Computed values

monoclinic Mg₂Zn₂CdO₅ (Cm) was studied in rev-vdW-DF2, where its mixing energy relative to Mg₂Zn₃O₅ and Mg₂Cd₃O₅ in the Imm2 structure equals 3.708 meV/atom.